| crystal | symmetry | system | functional | remark | result | experiment |
|---|---|---|---|---|---|---|
| β-MoB(100) slab | Cmcm, #63 | 4.7 Å thick film | r²SCAN+SOC | - | calculated bandgap energy 0.00 eV | bulk MoB (β, Cmcm): band gap 0 eV (metallic, no gap) |
| ScPt₉Sn₂ | P4/mmm, #123 | neutral Sc on the Sn site, 24 atoms per supercell, pure elements as reference | DFT (PBEsol) | - | formation energy E_f -2.56 eV | - |
| Y₈SnSb₃Te₄ | R3̄m, #166 | neutral Sb monovacancy, 32 atoms per supercell, pure elements as reference | mBEEF | doubtful: it includes the strain energy of another functional's geometry | formation energy E_f 3.65 eV | - |
| B₈As₃P₅ | Cm, #8 | - | DFT (PBEsol) | - | electron effective mass m* 0.30 m0 | - |
| GeSi13 | C2 | neutral Ge-on-Si antisite (site 2 of 7), 56-atom cell | HISS+SOC | - | calculated largest eigenvalue gap in the neighborhood of the Fermi level 1.378 eV; calculated HOMO-LUMO gap 1.378 eV | - |
| Hf₂Zr₄FeSn₂ | Amm2, #38 | - | r2SCAN meta-GGA | - | ρ 8.867 g/cc; mean distance to the closest neighbouring atom 2.815 Å; a-axis lattice constant 3.416 Å; unit-cell edge length b 13.87 Å; c lattice constant 8.028 Å; average distance d_avg from Zr to the 2 nearest atoms 2.688 Å | - |
| Mg₃SSe₂(010) slab | Cc, #9 | 12.4 Å thick film | DFT (PBEsol) | - | IP 6.21 eV | - |
| Nb₃Ru(100) slab | Immm, #71 | 9.6 Å thick film | optB88-vdW | - | WF 4.25 eV | - |